Simulation summary

PET-OMat-S (machine-learned potential) run on AlGaS3 in R3c finished: shear modulus (Hill average) = 37.74 GPa, Young's modulus (Hill average) = 99.23 GPa, elastic constant C11 = 154.1 GPa, elastic constant C12 = 69.60 GPa, elastic constant C13 = 50.83 GPa, elastic constant C33 = 154.2 GPa
MACE-MPA-0 (machine-learned potential) run on La2NiAlO6 in P4/mmm finished: shear modulus (Hill average) = 101.8 GPa, Young's modulus (Hill average) = 257.5 GPa, elastic constant C11 = 310.0 GPa, elastic constant C12 = 121.6 GPa, elastic constant C13 = 128.0 GPa, elastic constant C33 = 270.4 GPa
PET-OMat-S (machine-learned potential) run on Ba2LaAl3O9 in P-3m1 finished: shear modulus (Hill average) = 72.52 GPa, Young's modulus (Hill average) = 188.3 GPa, elastic constant C11 = 265.4 GPa, elastic constant C12 = 105.6 GPa, elastic constant C13 = 92.06 GPa, elastic constant C33 = 289.8 GPa
PBE run on YScInN3 in P3m1 finished: shear modulus (Hill average) = 95.37 GPa, Young's modulus (Hill average) = 240.9 GPa, elastic constant C11 = 327.9 GPa, elastic constant C12 = 103.0 GPa, elastic constant C13 = 84.63 GPa
SevenNet-0 (machine-learned potential) run on TiTaHfCo9 in P4mm finished: shear modulus (Hill average) = 51.79 GPa, Young's modulus (Hill average) = 141.7 GPa, elastic constant C11 = 217.5 GPa, elastic constant C12 = 157.6 GPa, elastic constant C13 = 161.6 GPa, elastic constant C33 = 214.4 GPa
PET-OMat-S (machine-learned potential) run on WV3O8 in Pmmm (remark: doubtful: it relaxed to a cell whose proportions differ from the given one's by over 8%) finished: shear modulus (Hill average) = 88.23 GPa, Young's modulus (Hill average) = 231.0 GPa, Poisson's ratio (Hill average) = 0.309, longitudinal speed of sound in a polycrystal = 7.366 km/s, transverse speed of sound in a polycrystal = 3.873 km/s, elastic Debye temperature = 581.0 K
MACE-MPA-0 (machine-learned potential) run on W3Zr2N5 in R-3m finished: shear modulus (Hill average) = 50.21 GPa, Young's modulus (Hill average) = 140.2 GPa, elastic constant C11 = 350.8 GPa, elastic constant C12 = 270.2 GPa, elastic constant C13 = 159.1 GPa, elastic constant C33 = 249.0 GPa
PBE+D3(BJ) run on hafnium disulfide in P63mc finished: shear modulus (Hill average) = 24.66 GPa, Young's modulus (Hill average) = 61.52 GPa, energy relative to the octahedral (1T) structure = 5.67 meV/atom, Poisson's ratio (Hill average) = 0.247